At the DFT-PBEsol level, a (100)-oriented film of magnesium zinc oxide Mg₅ZnO₆ (ca. 13 Å thick, outermost magnesium exchanged for copper) shows an electron work function of 5.43 eV. At the DFT-PBE level, a Nb-on-Mo substitution (NbMo) in a sheet of molybdenum(IV) selenide (MoSe₂) (14.3% Nb doping) shows an electron work function of 5.41 eV. At the WC level, the (100) facet of tetragonal titanium niobium oxide TiNbO₄ (space group I4̄m2) (7.8 Å thick layer) shows an electron work function of 3.88 eV. At the DFT-PBE level, a (110)-oriented film of intermetallic PdNi₃ (approximately 8 Å thick, {111} in cubic notation, with platinum replacing the outermost palladium) shows an electron work function of 5.16 eV. According to DFT-PBEsol, the (10-10) surface of Ti3CN2 (space group P-3m1) (7.8 Å film) has an electron work function of 3.90 eV. At the DFT-PBE level, the (10-11) surface of hexagonal GeSb2Te4 (space group R-3m) (7.5 Å film) shows an electron work function of 4.86 eV. According to DFT-PBEsol, the (010) facet of monoclinic W₃GeSi₅ (space group Cm) (6.8 Å thick layer) has an electron work function of 4.41 eV. According to DFT (LDA), the (110) facet of tetragonal titanium tantalum niobium carbide TiTaNbC₃ (space group I4mm) (6.7 Å thick layer) has an electron work function of 3.75 eV.